* elementary step AlH(CH₃)₂Cl* + TiCl₃* → Al(CH₃)₂Cl* + TiHCl₃* on Al-terminated Al₃Ti(110): RPBE//rev-vdW-DF2 (remark: further bonds break past the saddle) ΔE‡ from the separately adsorbed reactants 0.70 eV
* reaction Mo(N(CH3)2)* + H* → Mo* + HN(CH3)2* on Si-terminated Mo5Si3(110): r2SCAN+rVV10//rev-vdW-DF2 (remark: the same calculation in rev-vdW-DF2 missed its lab check; only an estimate, as no saddle converged) ΔE‡ from the separately adsorbed reactants 1.70 eV
* N(CH₃)₂* + CH₃OH* → HN(CH₃)₂* + CH₃O* on W(110): optB88-vdW//rev-vdW-DF2 (remark: the same calculation in rev-vdW-DF2 missed its lab check) ΔE‡ from the separately adsorbed reactants 0.43 eV
* reaction Ru(acac)2(CO)2* + O* → Ru(acac)2(CO)* + CO2* on Ru(0001), acac: acetylacetonate: optB88-vdW//rev-vdW-DF2 (remark: the same calculation in rev-vdW-DF2 missed its lab check; only an estimate, as no saddle converged) ΔE‡ from the separately adsorbed reactants 1.10 eV
* the reaction Ni(Cp)* + H* → Ni* + CpH* on Al/Ni-terminated NiAl(110): RPBE//rev-vdW-DF2 (remark: the saddle is only one stage's, and another may be higher; DFT didn't follow the whole path) ΔE‡ from the separately adsorbed reactants 2.83 eV
* surface reaction Me-amd(ads) + H₂O₂(ads) → HMe-amd(ads) + OOH(ads) on Rh(111), HMe-amd: N,N'-dimethylacetamidine, Me-amd: N,N'-dimethylacetamidinate: rev-vdW-DF2 (remark: this method missed its lab check; further bonds break past the saddle; the top lies below the separated reactants or products) ΔE‡ from the separately adsorbed reactants -0.02 eV
* reaction Ir(Me-amd)* + H* → Ir* + HMe-amd* on Ir(111), HMe-amd: N,N'-dimethylacetamidine, Me-amd: N,N'-dimethylacetamidinate: optB88-vdW//rev-vdW-DF2 (remark: the same calculation in rev-vdW-DF2 missed its lab check; the saddle is only one stage's, and another may be higher; DFT didn't follow the whole path) ΔE‡ from the separately adsorbed reactants 1.18 eV
* the reaction WBr2* + H* → WBr* + HBr* on Si-terminated tetragonal WSi2(112): optB88-vdW//rev-vdW-DF2 (remark: the same calculation in rev-vdW-DF2 missed its lab check; only an estimate, as no saddle converged) ΔE‡ from the separately adsorbed reactants 1.59 eV
* reaction H2* + F* → HF* + H* on Si-terminated hexagonal MoSi2(10-11): RPBE//rev-vdW-DF2 (remark: DFT didn't follow the whole path) ΔE‡ from the separately adsorbed reactants 1.54 eV
* the reaction TiCpCl3* + AlCl2* → TiCpCl2* + AlCl3* on Al-terminated γ-TiAl(110): optB88-vdW//rev-vdW-DF2 (remark: the same calculation in rev-vdW-DF2 missed its lab check; the program warned about an electronic state; the saddle is only one stage's, and another may be higher; a lower minimum lies just before the saddle; DFT didn't follow the whole path) ΔE‡ from the separately adsorbed reactants 0.11 eV
* surface reaction TiCl₂* + H* ⟶ TiCl* + HCl* on the N/Ti-terminated TiN(100) slab: RPBE//rev-vdW-DF2 (remark: the saddle is only one stage's, and another may be higher; freeing the products takes more than this barrier; DFT didn't follow the whole path; a reactant or product has no intact minimum) ΔE‡ from the separately adsorbed reactants 2.47 eV
* reaction CH₂C(O)CHO* + O* → CH₂C(O)CO* + OH* on the Cu(111) surface: r2SCAN+rVV10//rev-vdW-DF2 (remark: the same calculation in rev-vdW-DF2 missed its lab check) ΔE‡ from the separately adsorbed reactants 1.39 eV
* reaction SiI* + H* → HI* + Si* on Si-terminated ZrSi2(021) (axes c < a < b): RPBE//rev-vdW-DF2 (remark: a lower path, on which other bonds change too, may exist; only an estimate, as no saddle converged) ΔE‡ from the separately adsorbed reactants 1.62 eV
* Langmuir–Hinshelwood step N₂H₄* + Br* → NH₂NH* + HBr* on the (110) surface of Mo precovered with 5.3 Br per nm², periodic surface cell of 1.12 square nanometres: optB88-vdW//rev-vdW-DF2 (remark: the same calculation in rev-vdW-DF2 missed its lab check on clean surfaces' barriers; the layer rearranges into a higher form than its reference, and a lower one may exist; a lower minimum lies just before the saddle) ΔE‡ from the separately adsorbed reactants 1.78 eV
* NiCl₂(a) + H(a) → NiCl(a) + HCl(a) on NiSi₂(111) (Si-terminated): rev-vdW-DF2 (remark: this method missed its lab check) ΔE‡ from the separately adsorbed reactants 1.60 eV
* reaction CH₃CH* + O* → CH₂CH* + OH* on the Co(0001) surface: r2SCAN+rVV10//rev-vdW-DF2 (remark: the same calculation in rev-vdW-DF2 missed its lab check) ΔE‡ from the separately adsorbed reactants 1.13 eV
* surface reaction NH₃* + Cl* ⟶ NH₂* + HCl* on the Al/Co-terminated CoAl(110) slab: RPBE//rev-vdW-DF2 ΔE‡ from the separately adsorbed reactants 1.77 eV
* reaction TiI4* + SiCl3* → TiI3* + SiCl3I* on Si-terminated TiSi(210) (axes b < c < a): r2SCAN+rVV10//rev-vdW-DF2 (remark: the same calculation in rev-vdW-DF2 missed its lab check; close to its periodic image, so may depend on the cell's size; a lower path, on which other bonds change too, may exist; a much lower path may exist) ΔE‡ from the separately adsorbed reactants 2.41 eV
* reaction Pt(CH₃)₂* + O* → Pt(CH₂)(CH₃)* + OH* on the Pt(111) surface: optB88-vdW//rev-vdW-DF2 (remark: the same calculation in rev-vdW-DF2 missed its lab check) ΔE‡ from the separately adsorbed reactants 1.22 eV
* Langmuir–Hinshelwood reaction of Ta(NH₂)Br₃* with H* yielding Ta(NH₂)Br₂* and HBr* on N-terminated epsilon-TaN(10-11): rev-vdW-DF2 (remark: this method missed its lab check; the surface itself rearranges; only an estimate, as no saddle converged) ΔE‡ from the separately adsorbed reactants 5.93 eV
* surface reaction Al(CH₃CH(CH₂)CH₃)3Cl(ads) + RuCl₃(ads) → Al(CH₃CH(CH₂)CH₃)2Cl(ads) + Ru(CH₃CH(CH₂)CH₃)Cl₃(ads) on RuAl(100) with Al termination: r2SCAN+rVV10//rev-vdW-DF2 (remark: the same calculation in rev-vdW-DF2 missed its lab check; a bond is so stretched that an adsorbate may be little more than its pieces; the barrier may be far too high, as the path may not begin at the reactant's lowest pose; only an estimate, as no saddle converged) ΔE‡ from the separately adsorbed reactants 0.77 eV
* Langmuir–Hinshelwood reaction SiH₄* + Cl* → SiH₃* + HCl* on the Si termination of IrSi(011) (axis convention b < a < c): r2SCAN+rVV10//rev-vdW-DF2 (remark: the same calculation in rev-vdW-DF2 missed its lab check) ΔE‡ from the separately adsorbed reactants 1.31 eV
* elementary step Al(C₂H₅)₂* + TaCl₅* → Al(C₂H₅)₂Cl* + TaCl₄* on Al-terminated Al₃Ta(110): r2SCAN+rVV10//rev-vdW-DF2 (remark: the same calculation in rev-vdW-DF2 missed its lab check) ΔE‡ from the separately adsorbed reactants 0.07 eV
* reaction Rh(acac)2* + H* → Rh(acac)* + Hacac* on Si-terminated MnP-type RhSi(011) (axes b < a < c), Hacac: acetylacetone (enol), acac: acetylacetonate: r2SCAN+rVV10//rev-vdW-DF2 (remark: the same calculation in rev-vdW-DF2 missed its lab check) ΔE‡ from the separately adsorbed reactants 1.54 eV
* reaction TiCl4* + Si* → TiCl3* + SiCl* on Si-terminated C54-TiSi2(111) precovered with 8.8 Si per nm², periodic surface cell of 1.36 square nanometres: rev-vdW-DF2 (remark: this method missed its lab check on clean surfaces' barriers; the barrier may be too low, as DFT didn't follow the whole path; DFT didn't follow the whole path) ΔE‡ from the separately adsorbed reactants 0.14 eV
* elementary step MoO₂Cl₂* + SiI₃* → MoO₂Cl* + SiClI₃* on Si-terminated Mo₃Si(110): rev-vdW-DF2 (remark: this method missed its lab check; close to its periodic image, so may depend on the cell's size; further bonds break past the saddle) ΔE‡ from the separately adsorbed reactants 0.82 eV
* surface reaction NH₃* + I* ⟶ NH₂* + HI* on the Al/Ir-terminated IrAl(110) slab: optB88-vdW//rev-vdW-DF2 (remark: the same calculation in rev-vdW-DF2 missed its lab check) ΔE‡ from the separately adsorbed reactants 1.67 eV
* reaction SiF* + H* → HF* + Si* on Ni/Si-terminated NiSi(010) (axes b < a < c): RPBE//rev-vdW-DF2 ΔE‡ from the separately adsorbed reactants 2.25 eV
* Langmuir–Hinshelwood reaction between MoO(OH)N* and H* giving MoON* and H₂O* on Mo/N-terminated beta-Mo₂N(001): RPBE//rev-vdW-DF2 (remark: the saddle is only one stage's, and another may be higher; DFT didn't follow the whole path) ΔE‡ from the separately adsorbed reactants 1.72 eV